DFT results

- interphase-boundary diffusion of Zn along coincidence-matched Cu(111)/β-Si₃N₄(0001), lattices matched 9:1 by surface cells, in-plane rotation 0°, Si₃N₄ lattice strained to fit by -0.3% and -0.3%: DFT-PBEsol (remark: the same calculation in r2SCAN missed its lab check; an idealized interface) migration barrier of the pair of substitutional Zn and a vacancy on Cu sites (along [-101]) 1.00 eV, migration barrier of the pair of substitutional Zn and a vacancy on Cu sites (along [1-21]) 1.00 eV